Formula	System	Theory	Remark	Initial-state O 1s core-level shift (CLS) from the mean O binding energy in the defect-free film [eV]	ΔEB(O 1s, initial state) with respect to the same site in the defect-free cell [eV]
low-density a-InGaZnO4 (ρ = 4.75 g/cm³)	O atom (bonded to 2 Ga and 1 Zn; 3.84 Å from the defect) at interstitial H (charge +1; as a hydroxyl; nearest metals Zn at 2.4 Å, Ga at 2.5 Å, Ga at 2.6 Å, In at 2.8 Å and In at 3.0 Å)	DFT (r2SCAN)	not checked against measurements; a learned potential made the glass; includes a lasting rearrangement of the glass; without the cell's charged background, about 0.2 eV higher per unit of positive charge; with the core hole its sign may differ	0.12	0.19